Calculated properties

1. InAs (001) (beta2(2x4) reconstruction, otherwise clean), reaction AsH3(g) + Cl* → AsH2* + HCl(g) (exchange with a surface group; the molecule's H atom bonds to the surface group's Cl atom, and the rest of the molecule stays on the surface) at a surface In atom at the trench's edge, next to an H-covered As atom, in-plane cell area 2.96 nm²: RPBE//r2SCAN+rVV10 (remark: not checked against measurements) E_ads before reaction (negative = bound) -0.05 eV, energy of reaction between isolated reactants and isolated products 0.51 eV, energy change from separated reactants to products still adsorbed on the surface 0.55 eV, E_des of the gaseous product -0.03 eV
2. bare wurtzite ZnO(10-10), ordered monolayer of the amine C4H11N (R-NH2 → RNH2*, R = butyl): optB88-vdW on rev-vdW-DF2 geometries (remark: not checked against measurements; a small difference, which magnifies errors) reaction energy ΔEr per molecule inserted into the monolayer (from 2.98 to 3.98 molecules/nm², negative if downhill) -1.2 eV, reaction energy ΔEr per molecule inserted into the monolayer (from 3.98 to 4.47 molecules/nm², negative if downhill) -1.0 eV
3. an extra Co atom in amorphous SiOₓ with x = 1.5, Fermi level at mid-gap: DD-PBE0 on r2SCAN geometries (remark: not checked against measurements; the glass is a bond-switching model; no lower charge was tried) energetically favoured charge state 0.00 e
4. perovskite SrHfO3 with 1 Zn and 2 Ta both substituting for Hf per 8 formula units, lowest-energy arrangement found, stress-free relaxation, SG P-1, pseudocubic axes chosen so a ≤ b ≤ c, single domain at 0 K with strain fixed: GGA-PBEsol (remark: the same calculation in r2SCAN+rVV10 missed its lab check) lowest eigenvalue of ε(0) 31.3, intermediate principal value of the static permittivity tensor 34.1, largest principal zero-frequency dielectric constant 40.7
5. acid hydrolysis of the Si–O bond in the SiO2 cluster model Si(OH)3-OSi(OSiH3)3 by aqueous H3O⁺, 3 extra explicit H2O, [etchant] = 1 M, associative pathway: ωB97M-V/C-PCM//B3LYP-D4 (remark: this method missed its lab check; probably too high, as the hydronium must stay beside the bond) Gibbs energy change ΔG for forming the prereaction complex from the separated reactants at 25 °C 34.2 kJ/mol, ΔG‡(TS1) vs. separated reactants (Si–O formation + H transfer, 25 °C) 83.7 kJ/mol, Gibbs free energy of the intermediate (adduct) relative to the separated reactants at 25 °C 80.8 kJ/mol, Gibbs free energy of TS2 (Si–O bond cleavage with H transfer) relative to the separated reactants at 25 °C 89.2 kJ/mol, Gibbs free energy of the product complex relative to the separated reactants at 25 °C 62.9 kJ/mol
6. AlN(0001) with θ(F) = 3/4 ML, 1 ML being one per top Al, recoil ejection of AlF from the surface, outward-normal kick to the whole AlF group incl. shared ligands, 3 Al-N, 1 Al-F and 1 F-Al bonds to the surface, Al 1.69 Å below the highest atom, 1.00 nm² cell, 0 K, one trajectory, 13.12 eV recoil: r2SCAN molecular dynamics potential energy change at 114.04 fs 9.92 eV, potential energy change at 145.39 fs 10.00 eV
7. tungsten silicide (WSi2), [1-11]-oriented step edge on the (110) face, C11b, (1×1), step height one layer: r2SCAN+rVV10 on rescaled PBEsol geometries (remark: not checked against measurements; not resolved from the numerical error) step interaction parameter A (E_int/L = A/w² for step length L and terrace width w) -53 meV Å
8. a-In-Ga-O (cation ratio In:Ga = 1:5), O atom (neighbours Ga at 1.82 Å (which has 4 O), Ga at 1.96 Å (5 O), In at 2.04 Å (5 O)), pristine, quenched model 3: r²SCAN (remark: not checked against measurements; a learned potential made the glass) initial-state O 1s core-level binding energy shift relative to the O average in the defect-free film -0.38 eV